DFT results

Sr3AgSbO6 (space group R-3c) by r²SCAN -> bulk modulus 102 GPa
Ag5 Cl8 Ga1 (space group I-4) by r2SCAN+rVV10 -> volume 27.0 Å³/atom
cyanobenzene (space group Pc) by r2SCAN+rVV10 -> distance to the next valence band 0.00 eV
Fe3 N1 Ni2 (space group P4₁32) by r²SCAN -> plasma frequency 2.34 eV, rms Fermi velocity 1.64 ×10⁵ m/s, resistivity times mean free path 22.7 ×10⁻¹⁶ Ω m², spin polarisation of current 56 %
Mg1 Rb2 S4 Ti1 (space group I-4) by r2SCAN+rVV10 -> mean Bader basin volume (Rb) 29.1 Å³, mean Bader basin volume (Mg) 6.5 Å³, mean Bader basin volume (Ti) 10.3 Å³, mean Bader basin volume (S) 38.2 Å³
La3 Mg4 Rh4 (space group Immm) by r²SCAN (remark: metallic, and in good metals electrons carry most of the heat) -> bulk over shear modulus 3.32, longitudinal sound speed 4.04 km/s, transverse sound speed 1.87 km/s, mean sound speed 2.11 km/s, Debye temperature 226 K, minimum lattice thermal conductivity 0.56 W/(m K)
Ba5 Co4 Gd8 O21 (space group I4/m) by r2SCAN+U -> density 7.51 g/cm³
Co2 Nd5 O12 (space group P1) by r2SCAN+U -> nearest neighbours (Co–O) 1.80 Å, nearest neighbours (Nd–O) 2.35 Å
Cs1 F12 Hg3 K4 (space group Im-3) by r²SCAN -> nearest neighbours (Hg–F) 2.14 Å, nearest neighbours (K–F) 2.58 Å, nearest neighbours (Cs–F) 3.38 Å
BaMg2PtGe (space group I4mm) by r²SCAN -> bulk modulus 58 GPa
Ge1 Sb3 Te6 (space group P2₁/m) by HSE06 -> calculated band gap 0.00 eV
Ca1 P1 Pt3 (space group I4mm) by r²SCAN -> reflectance (450 nm) 52 %, reflectance (550 nm) 50 %, reflectance (633 nm) 57 %, reflectance (650 nm) 58 %